DFT results

| crystal | symmetry | functional | Y 4d projected DOS at the Fermi level (states/eV per Y atom) | Zn 3d projected DOS at the Fermi level (states/eV per Zn atom) | Ga 4s projected DOS at the Fermi level (states/eV per Ga atom) | Ga 4p projected DOS at the Fermi level (states/eV per Ga atom) |
|---|---|---|---|---|---|---|
| YZn10Ga2 | Fmmm, orthorhombic | r2SCAN meta-GGA | 0.63 | 0.008 | 0.089 | 0.23 |